compound  symmetry  case  theory  mean specific surface energy [J m-2]  mean tensile surface stress averaged over in-plane directions [N/m]
SmAgSi (samarium silver silicide)  P-62m, no. 189  (11-21) face, 2 Si termination above 2 Sm and, on the other side, AgSi termination above Sm  DFT (r2SCAN)  1.21  1.0
MgSiAsP(110) surface  Cc, no. 9  a half-occupied layer of As termination above Mg  DFT (r2SCAN)  0.89  1.3
Sr5As2OS(101) surface  P4/mmm, no. 123  Sr termination above As and, on the other side, Sr2O termination above Sr  r²SCAN+rVV10  0.90  0.1
FeCu5Y2Ba4O14(130) surface  Cmmm, no. 65  a half-occupied layer of O termination above O, O, O, BaCu and YCu and, on the other side, a half-occupied layer of O termination above O, O, O, BaCu and YFe  DFT (r2SCAN)  1.04  1.0
filled skutterudite Fe4NdSb12(111) surface  -  NdSb3 (out of NdSb6) termination above 3 Sb, 3 Fe (out of 4 Fe) and 3 Sb and, on the other side, Fe (out of 4 Fe) termination above 3 Sb (out of NdSb6) and 3 Sb  DFT (r2SCAN)  0.87  0.1
intermetallic BaPtAuAl5(011) surface  Imm2, no. 44  a half-occupied layer of Ba termination above Al  DFT (r2SCAN)  1.17  1.3
intermetallic Y4RhAl(110) surface  F-43m, no. 216  Y6Rh2Al2 termination above Al and, on the other side, Al termination above 4 Y  DFT (r2SCAN)  1.25  0.9
intermetallic La4MgIr(110) surface  F-43m, no. 216  La6Mg2Ir2 termination above Mg and, on the other side, Mg termination above 5 La  DFT (r2SCAN)  0.87  0.6
NdIrSi (neodymium iridium silicide)  P213, no. 198  (111) face, Nd termination above Si and, on the other side, Ir termination above 3 Si  DFT (r2SCAN)  1.69  1.2
Y4GeS3  I4/mmm  (001) surface, ending in Y2GeS over Y2S2 and, on the other side, ending in Y2S2 over Y2GeS  DFT (r2SCAN)  0.77  1.5
intermetallic Fe2NiPd(100) surface  P4/mmm, no. 123  FeNi termination above FePd and, on the other side, FePd termination above FeNi  DFT (r2SCAN)  2.24  2.0
BaAg2In5  Immm  (011) surface, ending in Ba over In and, on the other side, ending in In over Ag  DFT (r2SCAN)  0.73  0.9